Calculated properties

crystal & symmetry & theory & formation energy [eV atom⁻¹] \\
\hline
tetragonal Hf$_3$GeO$_8$ & No. 121 & r2SCANh & -3.33 \\